According to rev-vdW-DF2, the elementary step SiH2I2* → SiH2I* + I* on the Si termination of C54-TiSi2(111) at 8.8 nm⁻² Si precoverage (supercell area of 1.36 nm²) has a transition-state I–Si bond length for the bond being broken of 2.60 Å, a modulus of the imaginary harmonic frequency of the transition structure on a rigid slab of 38 1/cm, a transition-state net Bader charge of the adsorbate of -0.21 e and a zero-point vibrational energy correction to the forward reaction barrier of -0.02 eV.